{"compound": "N₂H₄ on NH-precovered Mo(321) (12.6 NH/nm²)", "system": "cell cross-section 1.11 nm^2", "method": "rev-vdW-DF2", "q_ads (Bader) [e]": -0.05, "ΔΦ (after minus before adsorption) [eV]": -0.79, "ω_max of the adsorbate (harmonic) [cm^-1]": 3367}
{"compound": "SiH(NMe2)3 adsorbed on 4H-SiC(0001), with one H on each top Si atom", "system": "molecular adsorption, coverage 1.02 nm⁻²", "method": "r²SCAN+rVV10", "adsorbate net charge from Bader analysis [e]": -0.01, "change in vacuum level on adsorption [eV]": -0.31}
{"compound": "Al(CH₃)₃ adsorbed on the Rh(211) surface precovered with 5.6 × 10^14 Al atoms/cm²", "system": "cell cross-section 1.07 nm^2", "method": "rev-vdW-DF2", "remark": "a pose with a barely broken bond is lower; an adsorbed state may be short-lived; it may split as it lands", "q_ads (Bader) [e]": 0.50, "ΔΦ (after minus before adsorption) [eV]": -0.39, "ω_max of the adsorbate (harmonic) [cm^-1]": 3009}
{"compound": "IrF₆ adsorbed on the Ir(211) surface precovered with 5.5 × 10^14 H atoms/cm²", "system": "cell cross-section 1.09 nm^2", "method": "rev-vdW-DF2", "q_ads (Bader) [e]": -1.09, "ΔΦ (after minus before adsorption) [eV]": 1.44, "ω_max of the adsorbate (harmonic) [cm^-1]": 639}
{"compound": "Ni(tmeda)Cl adsorbed on Al-terminated Ni2Al3(10-11)", "system": "tmeda: tetramethylethylenediamine", "method": "rev-vdW-DF2", "q_ads (Bader) [e]": -2.23, "ΔΦ upon adsorption (1 adsorbate per 1.93 nm²) [eV]": -0.80, "ω_max of the adsorbate (harmonic) [cm^-1]": 3062}
{"compound": "AlH(CH3)2 adsorbed on Al-terminated RuAl(100) precovered with 1.9 tmm per nm²", "system": "1.07 nm² cell, tmm: trimethylenemethane", "method": "rev-vdW-DF2", "q_ads (Bader) [e]": -0.35, "ΔΦ (after minus before adsorption) [eV]": 0.04, "ω_max of the adsorbate (harmonic) [cm^-1]": 2992}
{"compound": "atomic H adsorbed on Si-terminated TaSi₂(101̄2) precovered with 15.7 H per nm²", "system": "cell cross-section 1.53 nm^2", "method": "rev-vdW-DF2", "remark": "the surface itself rearranges; the layer has a lower arrangement that the search missed; the search may have missed a lower arrangement of the layer", "q_ads (Bader) [e]": -0.60, "ΔΦ (after minus before adsorption) [eV]": -0.09, "ω_max of the adsorbate (harmonic) [cm^-1]": 1627}
{"compound": "O₃ on the bare gold (111) surface", "system": "molecular adsorption, coverage 0.86 nm⁻²", "method": "r²SCAN+rVV10", "remark": "the real surface's reconstruction is left out", "adsorbate net charge from Bader analysis [e]": -0.74, "change in surface work function due to the adsorbate [eV]": 0.35}
{"compound": "Al(CH₃CH(CH₂)CH₃)(CH₃) adsorbed on Al-terminated D0₂₃-ZrAl₃(110)", "method": "rev-vdW-DF2", "remark": "some starts fell apart, so it may be short-lived", "q_ads (Bader) [e]": -0.52, "ΔΦ upon adsorption (1 adsorbate per 1.47 nm²) [eV]": -0.16, "ω_max of the adsorbate (harmonic) [cm^-1]": 2993}
{"compound": "atomic Ta adsorbed on Al-terminated Al3Ta(110) precovered with 2.9 I per nm²", "system": "1.4 nm² cell", "method": "rev-vdW-DF2", "remark": "an adsorbed state may be short-lived", "q_ads (Bader) [e]": 0.40, "ΔΦ (after minus before adsorption) [eV]": -0.01, "ω_max of the adsorbate (harmonic) [cm^-1]": 157}
{"compound": "CHCCHCHCO adsorbed on Pt(111)", "method": "rev-vdW-DF2", "q_ads (Bader) [e]": -0.13, "ΔΦ upon adsorption (1 adsorbate per 1.29 nm²) [eV]": -0.53, "ω_max of the adsorbate (harmonic) [cm^-1]": 3052}
{"compound": "HBr adsorbed on fluorinated α-Al2O3(0001), with 5.1 terminal F and 5.1 bridging F per nm²", "system": "coverage 0.73 per nm², intact", "method": "r²SCAN+rVV10", "adsorbate net charge from Bader analysis [e]": 0.02, "change in vacuum level on adsorption [eV]": -0.57}
{"compound": "NiH(tmeda)Cl adsorbed on Al-terminated NiAl(100)", "system": "tmeda: tetramethylethylenediamine", "method": "rev-vdW-DF2", "q_ads (Bader) [e]": -2.27, "ΔΦ upon adsorption (1 adsorbate per 1.49 nm²) [eV]": -1.09, "ω_max of the adsorbate (harmonic) [cm^-1]": 3062}
{"compound": "atomic Cl adsorbed on Si-terminated NiSi₂(111) precovered with 8.7 Cl per nm²", "system": "cell cross-section 1.15 nm^2", "method": "rev-vdW-DF2", "remark": "the surface itself rearranges; the layer rearranges into a higher form than its reference, and a lower one may exist", "q_ads (Bader) [e]": -0.69, "ΔΦ (after minus before adsorption) [eV]": -0.05, "ω_max of the adsorbate (harmonic) [cm^-1]": 332}
{"compound": "Hf(NMe2)4 adsorbed on amorphous Si3N4 with 4.3 F and 4.3 NH per nm²", "system": "molecular adsorption, coverage 0.86 nm⁻²", "method": "r²SCAN+rVV10", "remark": "one small patch, and a learned potential made the glass; the surface is metastable, as it has a lower form", "adsorbate net charge from Bader analysis [e]": 0.04, "change in vacuum level on adsorption [eV]": -0.68}
{"compound": "H* on O-precovered, Si-terminated tetragonal WSi₂(112) (12.9 O/nm²)", "system": "cell cross-section 1.24 nm^2", "method": "rev-vdW-DF2", "remark": "the surface itself rearranges; may include a further rebuilding of the surface", "q_ads (Bader) [e]": -0.31, "ΔΦ (after minus before adsorption) [eV]": -0.05, "ω_max of the adsorbate (harmonic) [cm^-1]": 1820}
{"compound": "adsorbed Si₃H₈ on the Ni-terminated δ-phase Ni₂Si(100) slab (lattice parameters b < a < c) with a preadsorbed Cl coverage of 5.7 nm⁻²", "system": "cell cross-section 1.05 nm^2", "method": "rev-vdW-DF2", "remark": "an adsorbed state may be short-lived; it may split as it lands", "q_ads (Bader) [e]": 0.17, "ΔΦ (after minus before adsorption) [eV]": -0.45, "ω_max of the adsorbate (harmonic) [cm^-1]": 2172}
{"compound": "acetic acid adsorbed on α-cristobalite SiO2(101) with 4.9 Si-H per nm²", "system": "molecular adsorption, coverage 0.61 nm⁻²", "method": "r²SCAN+rVV10", "remark": "at best metastable, as a reacted form is lower in r2SCAN+rVV10", "adsorbate net charge from Bader analysis [e]": -0.01, "change in vacuum level on adsorption [eV]": -0.07}
{"compound": "PH3 adsorbed on bare NiO(100)", "system": "coverage 0.73 per nm², intact", "method": "r²SCAN+rVV10", "remark": "no Hubbard U", "adsorbate net charge from Bader analysis [e]": 0.12, "change in vacuum level on adsorption [eV]": -0.41, "size of the Hirshfeld-partitioned spin moment on the adsorbed species [μB]": 0.07}
{"compound": "SiH3(NMe2) adsorbed on AlN(0001), with OH on three in four of the top Al atoms and H2O on the rest", "system": "coverage 1.00 per nm², intact", "method": "r²SCAN+rVV10", "remark": "the slab has an unscreened polarization field; the surface is metastable, as it has a lower form; at best metastable, as a reacted form is lower in r2SCAN+rVV10", "adsorbate net charge from Bader analysis [e]": 0.11, "change in vacuum level on adsorption [eV]": -0.51}
{"compound": "Cl2 adsorbed on bare wurtzite ZnO(10-10)", "system": "coverage 0.75 per nm², intact", "method": "r²SCAN+rVV10", "remark": "at best metastable, as a reacted form is lower in r2SCAN+rVV10", "adsorbate net charge from Bader analysis [e]": -0.17, "change in vacuum level on adsorption [eV]": 0.21}
{"compound": "H2 adsorbed on Al/Co-terminated CoAl(110) precovered with 7.7 CH3 per nm²", "system": "0.91 nm² cell", "method": "rev-vdW-DF2", "remark": "it may split as it lands", "q_ads (Bader) [e]": 0.00, "ΔΦ (after minus before adsorption) [eV]": -0.02, "ω_max of the adsorbate (harmonic) [cm^-1]": 4274}
{"compound": "AlEt3 adsorbed on amorphous HfO2 with 6.7 F per nm²", "system": "molecular adsorption, coverage 0.84 nm⁻²", "method": "r²SCAN+rVV10", "remark": "one small patch, and a learned potential made the glass; the surface is metastable, as it has a lower form", "adsorbate net charge from Bader analysis [e]": 0.14, "change in vacuum level on adsorption [eV]": -0.07}
{"compound": "Zr(NMe2)4 adsorbed on hydroxylated bixbyite In2O3(111), with 3.4 bridging OH per nm²", "system": "molecular adsorption, coverage 0.56 nm⁻²", "method": "r²SCAN+rVV10", "remark": "at best metastable, as a reacted form is lower in r2SCAN+rVV10; a bond of the surface opens", "adsorbate net charge from Bader analysis [e]": 0.18, "change in vacuum level on adsorption [eV]": 0.17}
{"compound": "CH₃ adsorbate on the silicon-terminated (101̄2) face of NbSi₂ already covered by 9.8 additional silicon atoms per square nanometer", "system": "cell cross-section 1.53 nm^2", "method": "rev-vdW-DF2", "q_ads (Bader) [e]": -0.64, "ΔΦ (after minus before adsorption) [eV]": -0.10, "ω_max of the adsorbate (harmonic) [cm^-1]": 3010}
{"compound": "Ti(CH3CH(CH3)O)4 adsorbed on Si-terminated C54-TiSi2(111) precovered with 4.4 I per nm²", "system": "1.82 nm² cell", "method": "rev-vdW-DF2", "q_ads (Bader) [e]": -0.07, "ΔΦ (after minus before adsorption) [eV]": -0.18, "ω_max of the adsorbate (harmonic) [cm^-1]": 3022}
{"compound": "NiCp(NO) adsorbed on Ni/Si-terminated NiSi(111) precovered with 2.6 Si per nm²", "system": "1.16 nm² cell", "method": "rev-vdW-DF2", "remark": "an adsorbed state may be short-lived", "q_ads (Bader) [e]": -1.93, "ΔΦ (after minus before adsorption) [eV]": -0.42, "ω_max of the adsorbate (harmonic) [cm^-1]": 3158}
{"compound": "CN adsorbed on Ru/Si-terminated CsCl-type RuSi(110) precovered with 14.4 Si per nm²", "system": "cell cross-section 0.97 nm^2", "method": "rev-vdW-DF2", "remark": "the surface itself rearranges; an adsorbed state may be short-lived", "q_ads (Bader) [e]": -0.85, "ΔΦ (after minus before adsorption) [eV]": 1.22, "ω_max of the adsorbate (harmonic) [cm^-1]": 2166}
{"compound": "Ru(cod)(CO)3 adsorbed on Ru(0001) precovered with 7.5 O per nm²", "system": "1.59 nm² cell, cod: 1,5-cyclooctadiene", "method": "rev-vdW-DF2", "remark": "a ligand is bound by another atom than usual", "q_ads (Bader) [e]": -0.65, "ΔΦ (after minus before adsorption) [eV]": -1.06, "ω_max of the adsorbate (harmonic) [cm^-1]": 3063}
{"compound": "CoCp2 adsorbed on Si(111), with one CH3 on each top Si atom", "system": "coverage 0.87 per nm², intact", "method": "r²SCAN+rVV10", "adsorbate net charge from Bader analysis [e]": -0.01, "change in vacuum level on adsorption [eV]": -0.04, "size of the Hirshfeld-partitioned spin moment on the adsorbed species [μB]": 0.99}
{"compound": "MoCl4 adsorbed on Si-terminated Mo3Si(110) precovered with 3.7 N(CH3)2 per nm²", "system": "1.35 nm² cell", "method": "rev-vdW-DF2", "remark": "the layer rearranges into a higher form than its reference, and a lower one may exist; the search may have missed a lower arrangement of the layer", "q_ads (Bader) [e]": -1.07, "ΔΦ (after minus before adsorption) [eV]": 1.10, "ω_max of the adsorbate (harmonic) [cm^-1]": 346}
{"compound": "BCl₃ on H-terminated Ge(111), all top-layer Ge dangling bonds capped by H", "system": "molecular adsorption, coverage 0.80 nm⁻²", "method": "r²SCAN+rVV10", "adsorbate net charge from Bader analysis [e]": -0.01, "change in vacuum level on adsorption [eV]": -0.04}